vdW-DF2 predicts that CF(ads) on clean W(110) (coverage 0.88 × 10¹⁴ cm⁻², molecular state) has a shortest bond from adsorbate C to surface W of 2.12 Å.